Simulation summary

Within PBEsol, a neutral C vacancy (site 2 of 2) in Zr5Al2C3 (R-3m) (30-atom cell) is found to have a mean outward shift of the defect site's first shell of neighbours of 0.064 Å and a largest shift of a host atom of 0.068 Å.
Within PBEsol, a neutral Ca-on-Al antisite defect in C15 CaAl2 (cell size N_atoms = 24) is found to have a mean outward shift of the defect site's first shell of neighbours of 0.121 Å and a largest shift of a host atom of 0.122 Å.
Within PBEsol, a neutral In-on-Al antisite defect (site 1 of 4) in InGaAl4N6 (P3m1) (cell size N_atoms = 36) is found to have a mean outward shift of the defect site's first shell of neighbours of 0.200 Å and a largest shift of a host atom of 0.207 Å.
Within PBE, a neutral vacant N site (next to 1 Ge and 3 Si) in ordered Sn0.5Ge0.5Si2N4 (R3m) (cell size N_atoms = 28) is found to have a mean outward shift of the defect site's first shell of neighbours of 0.039 Å and a largest shift of a host atom of 0.093 Å.
Within PBEsol, a neutral Co-on-Al antisite defect (10-fold site) in RuCoAl4 (R-3m) (cell size N_atoms = 24) is found to have a mean outward shift of the defect site's first shell of neighbours of -0.042 Å and a largest shift of a host atom of 0.192 Å.
Within r2SCAN, a neutral Al vacancy (next to 3 As and 1 P) in Al3PAs2 (Imm2) (54-atom cell) is found to have a mean outward shift of the defect site's first shell of neighbours of -0.036 Å and a largest shift of a host atom of 0.068 Å.
A neutral Ta-on-Nb antisite defect in ordered Ta0.5Nb0.5N (P-6m2) (cell size N_atoms = 36) was studied in PBEsol, where its mean outward shift of the defect site's first shell of neighbours equals -0.010 Å and its largest shift of a host atom equals 0.011 Å.
A neutral vacant O site (site 3 of 8) in ordered Mg0.5Zn0.5O (Cm) (cell size N_atoms = 32) was studied in r2SCAN, where its mean outward shift of the defect site's first shell of neighbours equals -0.070 Å and its largest shift of a host atom equals 0.249 Å.